Calculated properties

Crystal  Space group  System  Functional  Remark  Result
TiCpCl2 adsorbed on Al-terminated γ-TiAl(110)  -  -  rev-vdW-DF2  this method missed its lab check  formation energy referenced to solid Ti and gas-phase CH4, HCl and H2 0.69 eV
the reaction cyclo[CH(O)CHCHCHCH]* → (Cp)* + O* on Ir(211)  -  -  harmonic transition-state theory on RPBE//rev-vdW-DF2  -  log10 kf(200 °C) in s⁻¹ -1.6; log10 kf(300 °C) in s⁻¹ 1.0; log10 kf(400 °C) in s⁻¹ 2.8; log₁₀(k_−1/s⁻¹), reverse step, per site with θ = 1 for each reacting adsorbate, T = 300 °C -7.8
amorphous In-Ga-Zn oxide (In:Ga:Zn = 2:1:2)  -  In atom (bonded to 5 O and 1 H; to 5 O without the defect; 2.11 Å from the defect) at an O vacancy holding one H (charge -1; as H on metal; the missing O was bonded to 3 In and 1 Ga; nearest metals Ga at 1.6 Å, In at 2.2 Å, In at 2.4 Å, In at 2.5 Å and Ga at 3.4 Å)  DFT-r2SCAN  not checked against measurements; a learned potential made the glass; it may ionize in a larger cell; metals trap two of the electrons, and in HSE06 such forms are almost never as stable as charge +1; includes a lasting rearrangement of the glass; without the cell's charged background, about 0.2 eV higher per unit of positive charge; with the core hole its sign may differ  initial-state In 1s core-level binding energy shift relative to the In average in the defect-free film -0.28 eV; In 1s binding energy shift in the initial-state approximation, relative to the same atom without the defect -0.28 eV
bare cubic TaN(100), distorted  -  surface Ta atom (bonded to 5 N and H, and to C of the adsorbate; 0.7 Å below the adsorbate-free surface's top heavy atom) beside intact adsorbed SiMe2(NMe2)2, coverage 0.65 per nm²  RPBE ΔSCF on r²SCAN+rVV10 geometries  its lab check passed, but had no case like this; the thin slab distorts; the surface is metastable, as it has a lower form; partly dissociated, with a bond stretched by over 18%; the slab is probably too thin, so it may be 0.4 eV off; its calibration, in a metal, may not carry over  Ta 4f7/2 BE (vs. EF, one-point calibration to experiment) 23.70 eV
ligand dissociation step AlH(Me-amd)(ad) → AlH(ad) + Me-amd(ad) on rhodium (111)  -  Me-amd: N,N'-dimethylacetamidinate  rev-vdW-DF2  this method missed its lab check; DFT didn't follow the whole path  reaction barrier measured from the adsorbed reactant 0.79 eV
monoclinic HfO2  P21/c  S substituting for O, on the O site with 3 Hf neighbours at a mean 2.08 Å, net spin 0 μB at charge +4 and 1 μB at charge +3, in a metastable form at charge +3  DFT-r2SCAN  it has rearranged away from the named sites; the same atoms are lower as another defect; one charge is never the lowest (negative U); the host also self-traps holes; such energies were too low in their lab check  vertical optical ionization energy, hole to the valence band, initial charge state +4 3.00 eV
[Y(C5H7O2)(H2O)6]²⁺(aq)  -  dodecahedral, singlet, ligand bound by 2 carbonyl O; ligand, in any protonation state: acetylacetonate  B3LYP-D4/C-PCM with 12 explicit outer waters  -  mean bond length from Y to the ligand's carbonyl O 2.346 Å; ⟨r(Y–OH2)⟩ 2.426 Å; number of hydrogen bonds accepted from the solute by outer-shell water molecules 11; hydrogen-bond number NHB (donor: outer waters, acceptor: solute) 5
extra Tl atom in organosilicate glass (SiCOH), CH2 bridge fraction 25%  -  charge +1, Fermi level at mid-gap, mean over cells' lowest sites  PBEsol on r²SCAN geometries  not checked against measurements; the glass is a bond-switching model  heat of solution relative to bulk Tl 0.85 eV; solution energy relative to a free Tl atom -1.53 eV
gas-phase dissociative ionization e⁻ + HfMeCl3 → HfCl3 + CH3⁺ + 2 e⁻  -  -  B2GP-PLYP-D3(BJ)//ωB97X-D3(BJ)  not checked against measurements  thermochemical threshold at 0 K 13.13 eV
bare Si(100)-p(2×2), buckled-dimer reconstruction  -  reaction MoO2Cl2 → MoO2Cl* + Cl* (dissociative adsorption), 1.18 nm² cell  r²SCAN+rVV10  not checked against measurements; a more strongly bound state lies off this path; an electron probably moves on adsorption; the surface has already gained unpaired spins  reactant adsorption energy (negative if bound) -2.64 eV
interstitial O near the interface of amorphous Al2O3 on amorphous InGa3Zn2O8  -  1.6 Å into the amorphous InGa3Zn2O8 from interface 2, bonded to 1 O at charge +2, bonded to 2 Ga + 1 Zn at charge -2  DFT-HSE06  one site in one model; a metastable level; includes a wider rearrangement of the stack; this method missed its lab check; includes rebonding  optical (vertical) transition level ε_opt(-1→-2) with respect to the valence band maximum of amorphous InGa3Zn2O8 3.15 eV; relaxation energy after the vertical transition from charge -1 to -2 1.89 eV; mass-weighted distortion ΔQ (-1/-2) 6.4 amu^½ Å
zb-AlN:Yb with Yb on 25% of cation sites  -  stress-free, one quasi-random Al36Yb12N48 cell  HSE06 on r²SCAN+rVV10 geometries  this method missed its lab check; 4f levels left out  theoretical Eg (counting any defect levels) 4.0 eV